r2SCAN+D3(BJ) predicts that Cd2Al2O4Se (P-3m1) has a density of states within about 0.2 eV of the Fermi level of 0.070 states/eV per atom.